First-principles data

Q: What does the study of a defect (r²SCAN, against HSE06's band edges) give for an interstitial Be atom (Beᵢ) in HfTiO₄ (No. 2)?
A: The energy of formation of the defect with the Fermi energy at the gap centre, in the growth limit that favours it is -0.64 eV and the formation energy of the interstitial with the Fermi level at midgap, referenced to the pure element is -2.60 eV.

Q: What does the study of a defect (r²SCAN, against HSE06's band edges) give for an interstitial S atom (Sᵢ) in monoclinic Y₂MoO₆?
A: The energy of formation of the defect with the Fermi energy at the gap centre, in the growth limit that favours it is 2.47 eV and the formation energy of the interstitial with the Fermi level at midgap, referenced to the pure element is 2.27 eV.

Q: What does the study of a defect (r²SCAN, against HSE06's band edges) give for a Zn dopant on an Al site (Zn_{Al}) in Al₁₇O₂₁N₃ (No. 1)?
A: The energy of formation of the defect with the Fermi energy at the gap centre, in the growth limit that favours it is 0.94 eV.

Q: What does the study of a defect (r²SCAN, against HSE06's band edges) give for interstitial Fe in Al7BN8 (Cm)?
A: The energy of formation of the defect with the Fermi energy at the gap centre, in the growth limit that favours it is 3.26 eV and the formation energy of the interstitial with the Fermi level at midgap, referenced to the pure element is 3.26 eV.

Q: What does the study of a defect (r²SCAN+rVV10, against HSE06's band edges, with one trapped carrier's self-interaction removed) give for a Sn dopant on a Te site (Sn_{Te}) in Te₇O₆F₃₀ (No. 148)?
A: The energy of formation of the defect with the Fermi energy at the gap centre, in the growth limit that favours it is 3.05 eV.

Q: What does the study of a defect (r²SCAN, against HSE06's band edges) give for a Tc dopant on a Sc site (Tc_{Sc}) in ScGaO₃ (No. 185)?
A: The energy of formation of the defect with the Fermi energy at the gap centre, in the growth limit that favours it is -0.35 eV.

Task: estimate the the study of a defect (r²SCAN, against HSE06's band edges) result for a Fe dopant on a Sn site (Fe_{Sn}) in Bi₁₂SnO₂₀ (No. 197).
Answer: energy of formation of the defect with the Fermi energy at the gap centre, in the growth limit that favours it -0.46 eV and defect formation energy E_f (most stable site, EF at mid-gap, growth conditions favoring the defect) -0.46 eV

Q: What does the study of a defect (r²SCAN+rVV10, against HSE06's band edges, with one trapped carrier's self-interaction removed) give for an interstitial H atom (Hᵢ) in PrSbO₄ (No. 14)?
A: The energy of formation of the defect with the Fermi energy at the gap centre, in the growth limit that favours it is -0.36 eV.

Q: What does the study of a defect (r²SCAN, against HSE06's band edges) give for interstitial As in SiB3 (Imma)?
A: The energy of formation of the defect with the Fermi energy at the gap centre, in the growth limit that favours it is 4.67 eV and the formation energy of the interstitial with the Fermi level at midgap, referenced to the pure element is 3.55 eV.

Q: What does the study of a defect (r²SCAN, against HSE06's band edges) give for a Si dopant on a Cu site (Si_{Cu}) in Cu₂HgIn₂S₅ (No. 8)?
A: The energy of formation of the defect with the Fermi energy at the gap centre, in the growth limit that favours it is 1.82 eV.

Q: What does the study of a defect (r²SCAN, against HSE06's band edges) give for a Mg dopant on an Al site (Mg_{Al}) in Al₂CS (No. 122)?
A: The energy of formation of the defect with the Fermi energy at the gap centre, in the growth limit that favours it is 2.55 eV.

Task: estimate the the study of a defect (r²SCAN+rVV10, against HSE06's band edges) result for a Te vacancy (V_{Te}) in InGa₂Te₃ (No. 12).
Answer: energy of formation of the defect with the Fermi energy at the gap centre, in the growth limit that favours it 1.28 eV

Q: What does the study of a defect (r²SCAN, against HSE06's band edges) give for a Zn dopant on a Ga site (Zn_{Ga}) in CdGa₄As₄Se (No. 160)?
A: The energy of formation of the defect with the Fermi energy at the gap centre, in the growth limit that favours it is 0.01 eV.

Q: What does the study of a defect (r²SCAN, against HSE06's band edges) give for an interstitial Cl atom (Clᵢ) in LaBiO₄ (No. 15)?
A: The energy of formation of the defect with the Fermi energy at the gap centre, in the growth limit that favours it is 2.96 eV and the formation energy of the interstitial with the Fermi level at midgap, referenced to the pure element is 1.76 eV.

Task: estimate the the study of a defect (r²SCAN+rVV10, against HSE06's band edges, with one trapped carrier's self-interaction removed) result for a N dopant on a Se site (N_{Se}) in Mg₂TeSe (No. 160).
Answer: energy of formation of the defect with the Fermi energy at the gap centre, in the growth limit that favours it 1.32 eV

Q: What does the study of a defect (r²SCAN+rVV10, against HSE06's band edges) give for interstitial C in Cu2CdGeTe2Se2 (C2)?
A: The energy of formation of the defect with the Fermi energy at the gap centre, in the growth limit that favours it is 4.09 eV and the formation energy of the interstitial with the Fermi level at midgap, referenced to the pure element is 4.09 eV.